## RbKBi2O4(100) surface [C2], 13.1 Å slab
HSE results
calculated lowest direct band-gap energy E_dir: 3.099 eV

## Ta3Nb2N5 [P-6m2], neutral vacant N site (VN) (next to 6 Nb), 40-atom supercell
r²SCAN results
average outward movement of the atoms coordinating the defect site: 0.013 Å
maximum displacement of a host atom from its unrelaxed position: 0.023 Å

## CoPtZn2(110) surface [Fm-3m], 10.4 Å slab
HSE03 results
D(E) averaged from about 0.2 eV below to about 0.2 eV above EF: 0.303 states/eV per atom
spin polarization near the Fermi level: -17.05 %
maximum spin magnetic moment on a single atom: 1.958 Bohr magnetons

## V3Mo5N8 [P2/m], neutral vacant N site (Va_N) (site 2 of 4), 32-site supercell, all Δμ = 0 relative to the elemental phases
MACE-MPA-0 (machine-learned potential) results
defect formation energy: 1.63 eV

## Fe3Ni4(001) surface [Immm], 8.7 Å slab
GGA-PBEsol results
γ_surf: 2.77 J/m^2

## TiMnSb(100) surface [P4/nmm], 4.1 Å slab
GGA-PBEsol results
D(E) averaged from about 0.2 eV below to about 0.2 eV above EF: 1.131 states/eV per atom

## CaLaNiCu(010) surface [Amm2], 7.9 Å slab
vdW-DF-cx results
calculated band-gap energy: 0.00 eV

## Rh15Ir2Pt19 [Cm], close pair
HISS results
D(E) averaged from about 0.4 eV below to about 0.4 eV above EF: 0.990 states/eV per atom

## cubic perovskite BaMoO3 [Pm-3m], La-on-Ba substitution (LaBa), 1 of 8 replaced
r2SCAN+SOC results
D(E) averaged from about 0.4 eV below to about 0.4 eV above EF: 0.404 states/eV per atom

## SrIrIn4 [Pmma]
r2SCAN+rVV10 results
calculated band-gap energy: 0.00 eV

## ZrPd2Al5(100) surface [I4/mmm], 8.2 Å slab
HSE results
calculated band-gap energy: 0.00 eV

## CaRhSiN [P4/nmm], (100) surface, 3.9 Å film
HISS+SOC results
ionization potential (IP): 3.61 eV

## CoAu2Zn5, film, in (100) orientation,, ~8 Å thick, indexed on the ordered crystal's axes, outermost Au replaced by Pt
SOGGA results
calculated band-gap energy: 0.00 eV

## Mn3CdGe2 [P6/mmm]
r²SCAN results
magnetic moment: 1.52 μB/atom

## HfNb5C3N3 [P3m1], Pb-on-Hf substitution (PbHf), 1 of 4 replaced
r²SCAN results
substitutional energy: 8.09 eV

## Ta2W3S8Se2 [P1], vanadium-on-Ta substitution (site 2 of 2), 1 of 4 replaced
rev-vdW-DF2 results
remark: doubtful: it includes the strain energy of another functional's geometry
substitutional energy: 0.58 eV

## HCoO2(10-10) surface [R-3m], 8.2 Å slab
PBEsol+U results
remark: doubtful: it includes the strain energy of another functional's geometry
γ_surf: 3.25 J/m^2

## Hf3Rh2Al3 [P-62m], In-on-Al substitution (InAl), 1 of 9 replaced
optB88-vdW results
D(E) averaged from about 0.4 eV below to about 0.4 eV above EF: 0.506 states/eV per atom

## HfAu5Zn4 [P4/mmm]
HSE12 results
D(E) averaged from about 0.2 eV below to about 0.2 eV above EF: 0.281 states/eV per atom

## c-BN, Ga-on-B substitution (GaB), 1 of 27 replaced
PBEsol+D3 results
remark: doubtful: it includes the strain energy of another functional's geometry
substitutional energy: 5.16 eV

## Sr2TaNbN2O4 [I4]
MACE-MPA-0+D3(BJ) (machine-learned potential) results
ΔEf: -2.48 eV per atom

## NbMnFeAl(110) surface [F-43m], 4.2 Å slab
r2SCAN+SOC results
remark: doubtful: it includes the strain energy of another functional's geometry
γ_surf: 1.82 J/m^2

## HfNb2WN2 [P4mm]
PBEsol+DMFT results
max. long-lived d moment (PM state): 0.158 Bohr magnetons
maximum short-time (τ = 0) d-shell moment: 1.729 Bohr magnetons

## LaPt2ZnSi [P4/nmm], neutral Pt-on-Si antisite, 30-atom cell
r²SCAN results
average outward movement of the atoms coordinating the defect site: 0.170 Å
maximum displacement of a host atom from its unrelaxed position: 0.664 Å